At the r2SCAN level, FeGa4Al (space group I4/mcm) shows a saturation magnetization of 0.21 T and a spin polarization of the density of states at the Fermi level of -34 %.

At the r2SCAN level, Y₆SiP₂S₃ (space group C2/m, no. 12) shows an ε_2 at 3 eV excluding the intraband (Drude) term of 6.4 and an ε_2 at 5 eV excluding the intraband (Drude) term of 6.8.

At the r2SCAN level, CsLi₆NbO₆ (space group R-3m, no. 166) shows a hole effective mass in the ab plane of 1.6 m0 and a m*_h,∥c of 4.1 m0.

According to r2SCAN, CaAgAl₃ (space group Cmcm, no. 63) has an optical absorption per unit volume of a small spherical particle in water between 400 and 700 nm of 13 μm²/μm³ and an optical absorption per unit volume of a small spherical particle in water between 700 and 1350 nm of 6.5 μm²/μm³.

According to r2SCAN, Y₂CuGe (space group P2₁/m, no. 11) has a mean Y Bader volume of 17.6 Å^3, a mean Cu Bader volume of 23.9 Å^3 and a mean Ge Bader volume of 30.4 Å^3.

According to r2SCAN, NbRh₅Si (space group P4/mmm, no. 123) has a λ_dip (reflectance) of 690 nm and a reflectivity at the dip of 52 %.

According to r2SCAN, VCr₅Si₂ (space group P-4m2, no. 115) has an E_form of -0.2 eV atom⁻¹.

According to r2SCAN, CaLa₅Zn₆ (space group Cmmm, no. 65) has a Bader partial charge averaged over Ca sites of 1.29 e, a Bader partial charge averaged over La sites of 1.13 e and a Bader partial charge averaged over Zn sites of -1.15 e.